First-principles data

We ran r2SCAN meta-GGA on the recoil ejection of Cl from the surface of β-Si3N4(0001) with 6.0 NH2 and 6.0 NH per nm², then modified (added HCl: 0.7 per nm²) (kick along the outward normal to the Cl atom, which has no covalent bonds to the surface and is outermost, 1.50 nm² cell at 0 K) and found that its Bader charge of the kicked Cl (before the kick) is -0.78 e.

When boron diffusing interstitially in Ta2C [P-3m1] (direction of minimum diffusion coefficient: [001]) is calculated with r²SCAN + harmonic transition-state theory (remark: not checked against measurements; one saddle of the network is mostly a move of host atoms, with an assumed prefactor; a lower path may have been missed), the log10 of the diffusivity in m²/s (100 °C) is -57.2, the log10 of the diffusivity in m²/s (400 °C) is -34.5, the log10 of the diffusivity in m²/s (800 °C) is -24.0, the activation energy of diffusion (Arrhenius slope at 400 °C) is 3.77 eV and the log10 of the diffusion prefactor D0 in m²/s (400 °C) is -6.3.

We ran HSE06 on r²SCAN geometries on Zn2SnO4 (P4122) with 6.25% Zr substitution for Zn (1.5×10²¹ cm⁻³) (dopants: neutral and periodic, site neighbors: 6 O, lattice: undoped r2SCAN, site symmetry: 2, SOC: off) (remark: not checked against measurements; another form is close in energy, and other methods may prefer it) and found that its Fermi level above the conduction band edge (undoped host with as many electrons in jellium) is 2.069 eV.

When gaseous Co(OMe)2 (name: dimethoxocobalt) is calculated with binary-encounter-Bethe (BEB) theory on Hartree-Fock orbitals with an ωB97M-V threshold (remark: not checked against measurements), the total electron-impact ionization cross section at 10 eV is 0.0270 Å² and the total electron-impact ionization cross section at 12 eV is 0.238 Å².

We ran ωB97M-V//ωB97X-D3(BJ) on gaseous NbCl4(NHtBu) (name: (tert-butylamido)tetrachloroniobium) and found that its change in the anion's energy on relaxing from the neutral's geometry is -0.52 eV.

When Mo(CO)2* → Mo(CO)* + CO* on Si-terminated Mo5Si3(110) is calculated with harmonic transition-state theory on rev-vdW-DF2 (remark: this method missed its lab check on barriers; only an estimate, as no saddle converged), the log10 of the forward rate constant in s⁻¹ (200 °C) is 5.3, the log10 of the forward rate constant in s⁻¹ (300 °C) is 6.6, the log10 of the forward rate constant in s⁻¹ (400 °C) is 7.4 and the log10 of the backward rate constant in s⁻¹ (300 °C, per site at unit coverages) is 6.7.

We ran r²SCAN+rVV10 with HSE06 band edges on rhenium at the gallium position in GaAlSb2 [P-4m2] (ordered alloy) (remark: such peaks were too low in GaN) and found that its emission peak if radiative (electron capture at charge +1) is 0.80 eV.

When one impact of a neutral 25 eV Ar atom on hydroxylated monoclinic HfO2(-111), with 2.3 terminal OH and 2.3 bridging OH per nm², after adding 6.1 HF per nm² (vertical incidence, aimed 0.1 Å from the highest Hf, line passing 1.56 Å from an H at z = +0.9 Å and 1.62 Å from an H at z = +0.8 Å (z up from the top), slab 0 K) is calculated with r²SCAN molecular dynamics (remark: the total energy wasn't well conserved; one trajectory, not a mean), the greatest recoil energy of any of the slab's O atoms is 0.94 eV, the greatest recoil energy of any of the slab's Hf atoms is 3.57 eV, the greatest recoil energy of any of the slab's H atoms is 1.19 eV and the greatest recoil energy of any of the slab's F atoms is 13.31 eV.

We ran r2SCAN meta-GGA on (111) cleavage with Se replacing Ir atoms at the fracture plane in Ir [Fm-3m] (1 Se per 4 primitive in-plane unit cells (planar density 3.91 × 10¹⁴ cm⁻²), electrically neutral cell, fracture plane between layers initially 2.22 Å apart) and found that its rigid separation energy (at a rigid opening of 0.25 Å) is 0.423 J/m², its rigid separation energy (at a rigid opening of 0.45 Å) is 1.038 J/m², its rigid separation energy (at a rigid opening of 0.65 Å) is 1.658 J/m², its rigid separation energy (at a rigid opening of 0.9 Å) is 2.318 J/m², its rigid separation energy (at a rigid opening of 1.4 Å) is 3.185 J/m² and its rigid separation energy (at a rigid opening of 2.2 Å) is 3.760 J/m².

When a Ga atom (bonded to 3 C, and to O of the surface) of intact adsorbed GaEt3 on bare (-111) surface of monoclinic ZrO2 (areal coverage of 0.75 per square nanometer) is calculated with HSE06 ΔSCF on r²SCAN+rVV10 geometries (remark: its lab check passed, but had no case like this; its calibration, in a metal, may not carry over), the core-level Ga 2p3/2 binding energy (from the vacuum level of the adsorbate-free surface, calibrated to one measured line) is 1120.91 eV.

When the reaction Ni(cyclo[C(CHCH3)CHCHCHCH])* → Ni* + cyclo[C(CHCH3)CHCHCHCH]* on Ni/Si-terminated NiSi(010) (axes b < a < c) is calculated with rev-vdW-DF2 (remark: the barrier may be far too high, as the path may not begin at the reactant's lowest pose; the path may not begin at the reactant's pose), the Ni-C distance in the transition state (breaking bond) is 2.13 Å, the magnitude of the transition state's imaginary frequency (rigid slab) is 66 cm-1, the net Bader charge on the adsorbate in the transition state is -1.41 e and the zero-point correction to the forward barrier is -0.04 eV.

When Be-doped InAlP2 (P-4m2, 1.4×10²¹ cm⁻³, 12.5% of In sites substituted) (ordered alloy phase, periodic dopants in the neutral charge state, undoped r2SCAN lattice vectors, spin-orbit effects omitted) is calculated with r2SCAN meta-GGA (remark: the same calculation in HSE06 missed its lab check), the optical effective mass along c (undoped host with as many holes in rigid bands) is 0.723 m_e and the optical effective mass perpendicular to c (undoped host with as many holes in rigid bands) is 0.680 m_e.